Computed values

Hg3CdS2Te2 (No. 160), uniaxially strained by +1% along [1-100] by r2SCAN meta-GGA → energy difference ΔE with respect to the unstrained lattice 0.261 meV/atom, applied uniaxial stress (σ > 0 for tension) 0.346 GPa
Sr4GeSeBr2 (No. 10) by DFT (PBEsol) → K0 26 GPa
Ag3In2Sn2 (I4mm), -1% biaxial strain in the (001) plane by PET-OMat-S (machine-learned potential) → energy difference ΔE with respect to the unstrained lattice 0.418 meV/atom, average in-plane stress (σxx + σyy)/2 (tensile > 0) -0.286 GPa
p-chloranil (C6Cl4O2), +1.5% isotropic strain within the (001) plane by HSE06+D3 → theoretical min. direct gap 2.645 eV, energy difference ΔE with respect to the unstrained lattice 0.043 meV/atom, average in-plane stress (σxx + σyy)/2 (tensile > 0) 0.154 GPa
InAlCuAgTe4 (No. 82) by MACE-MPA-0 (machine-learned potential) → K0 42 GPa
Cr2VTiN4 (No. 25) by DFT (PBEsol) (remark: doubtful) → average volume per atom 8.7 Å³ per atom
Ti3MgN (No. 221) by RPA@PBEsol (remark: doubtful: it includes the strain energy of another functional's geometry) → ΔHf -0.70 eV/atom
Mo6Ta5Nb (No. 71), at 3 GPa by HSE06 hybrid DFT → electronic DOS in a window of about ±0.4 eV centered on the Fermi energy 0.623 states/eV per atom
SnSc2MgO (No. 123) by HSE06 hybrid DFT → electronic DOS in a window of about ±0.2 eV centered on the Fermi energy 0.413 states/eV per atom
InCoRe (No. 107) by DFT (PBEsol) → K0 198 GPa
Sn2GeSe6, two-dimensional crystal, both in-plane lattice constants changed by -0.5% by r2SCAN meta-GGA → E_vac − E_CBM 5.45 eV
TaNb3N4 (C2/m) by SCAN (remark: doubtful: it includes the strain energy of another functional's geometry) → E − E(Pmm2 ordering) -0.213 meV/atom